r2SCAN+U+rVV10 gives VF3·3H2O (space group No. 160) an average phonon frequency of the V atoms of 311 cm⁻¹, an average phonon frequency of the O atoms of 448 cm⁻¹, an average phonon frequency of the H atoms of 1670 cm⁻¹ and an average phonon frequency of the F atoms of 268 cm⁻¹.
r2SCAN predicts that α-quartz-type aluminum phosphate has an average phonon frequency of the Al atoms of 485 cm⁻¹, an average phonon frequency of the P atoms of 666 cm⁻¹ and an average phonon frequency of the O atoms of 539 cm⁻¹.
r2SCAN gives Ba7Al(BO3)6 (space group No. 148) an average phonon frequency of 436 cm⁻¹, a Debye temperature from the first moment of the phonon density of states of 837 K, a largest phonon band gap of 233 cm⁻¹, an E_ZPE of 81.2 meV/atom and a specific heat cv at 298 K of 0.417 J/(g K).
r2SCAN gives Ti5Ge3 (space group No. 193) an average phonon frequency of the Ti atoms of 231 cm⁻¹ and an average phonon frequency of the Ge atoms of 192 cm⁻¹.
r2SCAN gives Nb21S8 (space group No. 87) an average phonon frequency of the Nb atoms of 171 cm⁻¹ and an average phonon frequency of the S atoms of 315 cm⁻¹.
r2SCAN+U gives Sr2FeO3Cl (space group P4/nmm) an average phonon frequency of the Sr atoms of 137 cm⁻¹, an average phonon frequency of the Fe atoms of 266 cm⁻¹, an average phonon frequency of the O atoms of 369 cm⁻¹ and an average phonon frequency of the Cl atoms of 164 cm⁻¹.
r2SCAN gives AgZn2GaSe4 (space group No. 6) an average phonon frequency of the Ag atoms of 83 cm⁻¹, an average phonon frequency of the Zn atoms of 138 cm⁻¹, an average phonon frequency of the Ga atoms of 165 cm⁻¹ and an average phonon frequency of the Se atoms of 154 cm⁻¹.
r2SCAN predicts that CrB-type ZrAl (space group Cmcm) has an average phonon frequency of the Zr atoms of 152 cm⁻¹ and an average phonon frequency of the Al atoms of 275 cm⁻¹.
r2SCAN+U predicts that CuFeP2O7 (space group No. 1) has an average phonon frequency of the Cu atoms of 149 cm⁻¹, an average phonon frequency of the Fe atoms of 211 cm⁻¹, an average phonon frequency of the P atoms of 629 cm⁻¹ and an average phonon frequency of the O atoms of 504 cm⁻¹.
r2SCAN predicts that AuSn (space group No. 11) has an average phonon frequency of the Au atoms of 68 cm⁻¹ and an average phonon frequency of the Sn atoms of 92 cm⁻¹.
r2SCAN+U gives FeTaMoO6 (space group No. 102) an average phonon frequency of the Fe atoms of 201 cm⁻¹, an average phonon frequency of the Ta atoms of 154 cm⁻¹, an average phonon frequency of the Mo atoms of 247 cm⁻¹ and an average phonon frequency of the O atoms of 440 cm⁻¹.
r2SCAN predicts that YMnGe (space group No. 62) has an average phonon frequency of the Y atoms of 142 cm⁻¹, an average phonon frequency of the Mn atoms of 161 cm⁻¹ and an average phonon frequency of the Ge atoms of 158 cm⁻¹.